Computed values

With DFT-HSE06, we obtain for rhombohedral CsBrI6 [No. 166] a strong-absorption edge at α = 10 × 10⁴ cm⁻¹ of 2.268 eV, a reflectance R at λ = 589 nm of 28.05 %, a real part of the complex refractive index at 589 nm of 3.248, a real part of the complex refractive index at 193 nm of 2.453 and an extinction coefficient κ (λ = 193 nm) of 0.318.

Calculations on orthorhombic Cr2Te2ClI [No. 25] with r²SCAN+rVV10 yield a D(E) averaged from about 0.2 eV below to about 0.2 eV above E_F of 0.214 states/eV per atom, a spin polarisation in the vicinity of the Fermi level of 68.94 % and a maximum spin magnetic moment on a single atom of 3.342 μ_B.

Calculations on orthorhombic Na2AlF5 [No. 71] with DFT-HSE06 yield a theoretical band gap of 8.70 eV.

Calculations on Ta5Al [Cmmm] (+0.75% uniaxial strain along [010]) with DFT (LDA) yield a D(E) averaged from about 0.2 eV below to about 0.2 eV above E_F of 0.958 states/eV per atom.

Calculations on orthorhombic Ru6Al5Pb [No. 65] with SCAN yield a theoretical band gap of 0.00 eV.

Calculations on monoclinic KLi2Ag3O6 [No. 12] with DFT-HSE06 yield a theoretical band gap of 2.03 eV.

Calculations on tetragonal YSc2ZnN [No. 123] with DFT-r2SCAN yield a bulk elastic modulus of 102 GPa.

With SOGGA, we obtain for monoclinic IrCo4 [No. 12] a D(E) averaged from about 0.2 eV below to about 0.2 eV above E_F of 1.471 states/eV per atom, a spin polarisation in the vicinity of the Fermi level of -22.97 % and a maximum spin magnetic moment on a single atom of 1.533 μ_B.

With r²SCAN+SOC, we obtain for CuAl2-type iron distannide a total magnetic moment per atom of 0.60 μB/atom.

Calculations on rhombohedral Cd4ZnSeTe4 [No. 160] with SevenNet-l3i5 (machine-learned potential) (remark: without LO-TO splitting) yield a highest optical phonon frequency at Γ of 170 1/cm.

Calculations on rhombohedral La8P3NS3 [No. 166] (-1% isotropic strain within the (10-10) plane) with PET-OMat-S (machine-learned potential) yield an average volume per atom of 26.9 Å³ per atom.

With DFT-r2SCAN, we obtain for orthorhombic Al4Ru2CoCu [No. 38] a formation energy per atom of -0.64 eV per atom.